The hydrogen–oxygen complex (H_i–O_i) in c-Si (charge 0, spin 1/2, about Cs symmetry, nucleus: Si with 4 Si at 2.35 to 2.36 Å, 5.68 Å from the atom with the most spin, mean of 2 alike) was studied in DD-PBE0 on HSE06 geometries (remark: this charge is never the stable one; probably depends on the cell's size; the isotropic part lacks core polarization), where its isotropic HFCC of ²⁹Si equals -33.9 MHz and its ²⁹Si anisotropic hyperfine parameter b (with A∥ = a + 2b) equals -1.25 MHz.